DFT results

According to RPBE, a substitutional antimony dopant in fcc Co has a local moment on the solute of -0.1 μB and a change in the total moment from the defect of -3.9 μB.